First-principles data

low-cristobalite SiO2(101) with 4.9 single silanol groups per square nanometre, reaction O-Hf(NEtMe)3* + H2 → O-HfH(NEtMe)2* + HNEtMe (co-reactant's ligand exchange; following O-H* + Hf(NEtMe)4 → O-Hf(NEtMe)3* + HNEtMe; the grafted Hf is bonded to one O and one OH of the surface), periodic surface cell, 1.63 nm²; transition-state theory on ωB97M-V//r2SCAN+rVV10 (remark: r2SCAN+rVV10 missed its lab check on barriers; a lower path may exist; the products lie above the transition state); log₁₀ of the rate of crossing the barrier from the gas, per free site, in s⁻¹, at p = 1 Torr and T = 100 °C: -11.4; log₁₀ of the rate of crossing the barrier from the gas, per free site, in s⁻¹, at p = 1 Torr and T = 200 °C: -8.2; log₁₀ of the rate of crossing the barrier from the gas, per free site, in s⁻¹, at p = 1 Torr and T = 300 °C: -6.2; log₁₀ of the rate of crossing the barrier from the gas, per free site, in s⁻¹, at p = 1 Torr and T = 400 °C: -4.7
Cl/Si(111), reaction SiCl2(g) + Cl* → SiCl3* (insertion in a surface bond) at a surface Si atom, periodic surface cell, 1.15 nm²; transition-state theory on r2SCAN+rVV10 (remark: not checked against measurements); log₁₀ of the rate of crossing the barrier from the gas, per free site, in s⁻¹, at p = 1 Torr and T = 400 °C: -4.5; log₁₀ of the rate of crossing the barrier from the gas, per free site, in s⁻¹, at p = 1 Torr and T = 600 °C: -3.3; log₁₀ of the rate of crossing the barrier from the gas, per free site, in s⁻¹, at p = 1 Torr and T = 800 °C: -2.4; log₁₀ of the rate of crossing the barrier from the gas, per free site, in s⁻¹, at p = 1 Torr and T = 1000 °C: -1.8; log k (base 10, s⁻¹) referenced to the adsorbed state, T = 400 °C: 4.2; log k (base 10, s⁻¹) referenced to the adsorbed state, T = 600 °C: 5.7